Calculated properties

TiMoReS6, v(S)× (next to 2 Mo and 1 Ti) in a sheet, 27-site supercell by r2SCAN+SOC => WF 5.45 eV
Mg2Y2Cu (010) (space group Ibam), film thickness 13.5 Å by r2SCAN meta-GGA => WF 2.91 eV
ScAu2AgGa2 (11-20) (space group P-3m1), film thickness 8.9 Å by DFT-LDA => WF 4.64 eV
AuSn, (110)-cut slab, ca. 15 Å thick, outermost gold exchanged for silver by r2SCAN meta-GGA => WF 4.15 eV
LaRhSi (001) (space group P213), film thickness 6.3 Å by DFT (PBEsol) => WF 3.41 eV
Hf2RhAu3 (110) (space group P4mm), film thickness 7.4 Å by r2SCAN+SOC => WF 4.56 eV
Y3PtIn3Sn2, (10-10)-cut slab, approximately 13 Å thick, indexed in the unit cell of the ordered structure by HSE12s+SOC => WF 3.56 eV
Ti2Pt2In (100) (space group P4/mbm), film thickness 7.4 Å by vdW-DF-C09 => WF 4.04 eV
YZn3 (space group Pnma), (001) surface, 14.9 Å film by DFT-LDA => WF 3.46 eV
HfZr2Se3Te3 (space group Cm), ultrathin sheet, N = 2 layers by rVV10 => WF 5.07 eV
TaVMoC2 (space group R3m), (11-20) surface, 4.5 Å film by HSE06 hybrid DFT => WF 3.71 eV
rhombohedral SmOF (0001), film thickness 6.4 Å by DFT (PBEsol) => WF 4.93 eV
Nb2Co2In (space group P4/mbm), (101) surface, 4.2 Å film by DFT (PBEsol) => WF 3.76 eV
LaCu2P2 (100) (space group I4/mmm), film thickness 11.6 Å by r2SCAN+SOC => WF 3.94 eV
TiMoSe4, As(Se) (next to 1 Mo and 2 Ti) in a sheet, with 12.5% arsenic by v2-sregTM (remark: doubtful) => WF 5.56 eV
NiFe (100) (space group P4/nmm), film thickness 3.7 Å by vdW-DF-cx => WF 4.08 eV
ordered GaP0.5As0.5 (0001) (space group R-3m), film thickness 13.0 Å by DFT (PBEsol) => WF 4.14 eV
Fe3Al2 (010) (space group Fdd2), film thickness 6.1 Å by HISS (remark: doubtful: the cells may differ in a second way, such as a distortion that only some of them made, so their differences needn't come from the stated change) => WF 4.41 eV
Ti2NbGe6, (001)-cut slab, ~14 Å slab cut parallel to {0001} of the hexagonal parent structure, with Zr occupying the outermost Ti sites by r2SCAN meta-GGA => WF 3.53 eV
Co2TlSe2 (101) (space group I4/mmm), film thickness 7.3 Å by DFT-LDA => WF 4.33 eV
PdPtGe (10-10) (space group P63mc), film thickness 14.2 Å by r2SCAN+SOC => WF 4.77 eV
Sr2Au2Bi, (110)-cut slab, roughly 14 angstroms thick, using the ordered phase's crystallographic axes, outermost strontium atoms replaced by lanthanum by DFT (PBEsol) (remark: doubtful) => WF 2.92 eV
AuIn6Bi2 (space group P2/m), (110) surface, 7.6 Å film by r2SCAN+rVV10 => WF 4.03 eV
TiWMoAl (110) (space group F-43m), film thickness 4.4 Å by r2SCAN meta-GGA => WF 4.55 eV